According to r²SCAN+rVV10, a (001) slab of La4Sb3O4 in No. 139 has a surface energy γ of 0.84 J m⁻².

According to r²SCAN, a (114) slab of Zr3Fe4Si4 (zirconium iron silicide) in No. 71 has a surface energy γ of 2.13 J m⁻².

According to r²SCAN, the (102) surface of La2Pd5Cu5 in Pmmm has a surface energy γ of 1.52 J m⁻².

At the r²SCAN+rVV10 level, a (100) slab of GaAgGeSe4 in No. 82 shows a surface energy γ of 0.72 J m⁻².

According to r²SCAN, a (001) slab of BaSm2Te4 (barium samarium telluride) in No. 62 has a surface energy γ of 0.47 J m⁻².

At the r²SCAN+rVV10 level, the (10-14) surface of In2SeS in P3m1 (remark: perhaps lowered by a distortion) shows a surface energy γ of 0.25 J m⁻².

According to r²SCAN, a (10-10) slab of Zr5ZnSn3 intermetallic in No. 193 has a surface energy γ of 1.44 J m⁻².

According to r²SCAN+rVV10, a (101) slab of ZnCuAgGeSe4 in No. 82 has a surface energy γ of 0.47 J m⁻².

At the r²SCAN level, a (210) slab of CaPtGe (calcium platinum germanide) in No. 62 shows a surface energy γ of 1.02 J m⁻².

At the PBEsol level, the (20-21) surface of Nb2CP in P63/mmc shows a surface energy γ of 2.26 J m⁻².

At the r²SCAN+rVV10 level, a (110) slab of La2Pd2O7 (lanthanum palladium oxide) in No. 227 (remark: may be polar) shows a surface energy γ of 1.52 J m⁻².

At the r²SCAN+rVV10 level, a (013) slab of Ba3PdBi2 intermetallic in No. 62 shows a surface energy γ of 0.57 J m⁻².

At the r²SCAN level, a (100) slab of SnZn2SiP4 in No. 82 shows a surface energy γ of 0.97 J m⁻².

According to PBEsol, a (10-11) slab of niccolite (nickel monoarsenide) (spin-paired calculation) has a surface energy γ of 0.98 J m⁻².

At the r²SCAN level, a (11-20) slab of Ti2MnFe3 intermetallic in No. 194 shows a surface energy γ of 2.47 J m⁻².

At the r²SCAN level, a (112) slab of VMo intermetallic in No. 65 shows a surface energy γ of 3.13 J m⁻².